Simulation summary

Compound & System & Method & Remark & Result \\
\hline
a free-standing (001) film of 8 cation layers cut from polar orthorhombic (Pca21) ZrO2 & polar axis c, 1×2 cell, with 1 × (O²⁻ added on the positive face and O²⁻ taken off on the negative face) per 53 Å² cell & r²SCAN+rVV10 & not checked against measurements; rough, as the bare film leaves this phase & (E − E_bare)/N for N charge pairs placed on the film's surfaces 1.977 eV \\
vacuum-separated HfO₂ (001) slab containing 6 cation planes and constructed from the non-centrosymmetric orthorhombic structure (space group Pca2_1) & polar c axis, 2 NH₃ adsorbed on each surface per 26 Å² cell, surfaces labeled by the as-cut polarization & PBEsol on r²SCAN+rVV10 geometries & not checked against measurements; the film left that phase as it relaxed, and what it became depends on the search; rough, as the bare film leaves this phase & integral adsorption energy per NH₃, starting from the uncovered film (negative for exothermic uptake) -0.943 eV \\
vacuum-separated Hf₀.₅Zr₀.₅O₂ (001) slab containing 12 cation planes and constructed from the non-centrosymmetric orthorhombic structure (space group Pca2_1) & polarization along the c axis, alternating Hf/Zr layers, OH⁻ added to the positive side and H⁺ to the negative side, 1 of each per 26 Å² surface cell & LDA on r²SCAN+rVV10 geometries & not checked against measurements; rough, as the bare film leaves this phase & E_ads per charge pair put on the faces of the bare film by taking up H₂O (negative if favourable) -2.535 eV \\